r2SCAN on HSE06 geometries gives the (B<sub>Si</sub>–Cr<sub>i</sub>) defect complex in elemental silicon (charge +1, spin 2, about Cs symmetry, nucleus: Si with 4 Si at 2.36 to 2.42 Å and 1 Cr at 2.82 Å, 2.82 Å from the atom with the most spin, mean of 2 alike) a Voronoi spin population of the atom of 0.051 electrons.